[DFT-r2SCAN] ZnO in #186, substitutional Te solute on the O site at the (0001) growth fault (I1), q = 0 (remark: not checked against measurements): segregation energy (on the site nearest the fault plane, negative if bound) = -0.072 eV, segregation energy (on the lowest site near the fault, negative if bound) = -0.107 eV, change in the fault energy per 1% of sites (estimated for a dilute random solution) = -0.8 mJ/m²
[transition-state theory on HSE06-D3(BJ)//r2SCAN+rVV10] a-HfO2 (6.7 OH/nm²), reaction C4H9S* + H2 → BuSH + H* at a full inhibitor layer of butanethiol (bound by BuSH + OH* → C4H9S* + H2O; 3.3 per nm²), 1.19 nm² surface unit cell, gas-phase pressure of 10 Pa (remark: r2SCAN+rVV10 missed its lab check on layers' densities and losses; one patch of a glass that a learned potential made): log10 of the net rate per site in s⁻¹, ignoring competing reactions (150 °C) = -19.9, log10 of the net rate per site in s⁻¹, ignoring competing reactions (250 °C) = -15.1, log10 of the net rate per site in s⁻¹, ignoring competing reactions (350 °C) = -12.1, log10 of the net rate per site in s⁻¹, ignoring competing reactions (450 °C) = -10.0
[ωB97M-V/SMD//B3LYP-D4 with 12 explicit outer waters] aqueous complexation reaction [Cr(H2O)6]3+ + C2H3N3 = [Cr(C2H3N3)(H2O)5]3+ + H2O, ligand, in any protonation state: 1,2,4-triazole (remark: this method missed its lab check; the method's mean absolute error on like measurements is 1.8 log units): log10 of the binding constant at 25 °C = 3.9, standard Gibbs energy of reaction at 25 °C = -22.5 kJ/mol
[rev-vdW-DF2//r2SCAN+rVV10] otherwise H-passivated Si(111) surface, reaction H2O(g) → OH* + H* (dissociative adsorption) at two neighbouring top atoms (bare Si and bare Si), lateral cell area of 1.15 nm² (remark: r2SCAN+rVV10 missed its lab check on barriers; a lower path may exist): activation barrier (from the adsorbed state) = 0.04 eV, transition-state energy (relative to the separated reactants) = -0.88 eV, reverse barrier = 1.99 eV